First-principles data

| Compound | System | Functional | Remark | Result |
|---|---|---|---|---|
| a-Si3N4 with 4.3 NH2/nm² and 4.3 NH/nm² | tricarbonyl(trimethylenemethane)ruthenium adsorbed on a full inhibitor layer of 1,2-ethanedithiol (bound by ethanedithiol + NH2* → C2H5S2* + NH3; 3.4 per nm²), A = 1.16 nm², P = 10 Pa | transition-state theory on HSE06-D3(BJ)//r2SCAN+rVV10 | not checked against measurements; one patch of a glass that a learned potential made; the reference layer relaxed to a lower form; the slab has a lower form; with estimated vibrations | log10(equilibrium coverage) of the molecularly adsorbed species at 250 °C, as a fraction of sites and with reactions neglected -9.0 |
| bare TiN(100) | bis(N,N'-diisopropylacetamidinato)manganese adsorbed, 1.78 nm² cell | r2SCAN+rVV10 | - | d(Mn_ads–N_surf), shortest 2.06 Å; d(N_ads–Ti_surf), shortest 2.43 Å; maximum relative elongation of the molecule's Mn–N bonds on adsorption 11 %; net Bader charge of the adsorbed molecule -0.27 e |